r2SCAN run on SrY2Mg3 [P4/mmm] finished: volume-normalized absorption cross section of a small nanosphere in water (400–700 nm) = 25 μm²/μm³, volume-normalized absorption cross section of a small nanosphere in water (700–1350 nm) = 7.9 μm²/μm³
r2SCAN run on CaY2S3 [Immm] finished: CIELAB lightness L* = 78, redness (a*) = 7, b* value = 78, C*ab = 79
r²SCAN+SOC run on Ca2HgO2Br2 [C2/m] finished: SOC-induced valence-band spin splitting = 0.00 meV, spin-splitting coefficient αVB = 0.00 eV Å, spin-orbit-induced spin splitting in the conduction band = 0.00 meV, spin-splitting coefficient αCB = 0.00 eV Å
r2SCAN run on Ni9SnSb2 [P4/mmm] finished: real relative permittivity (n² − k²) at 633 nm = -11, absorptive part ε2 of the complex permittivity for 633 nm light = 20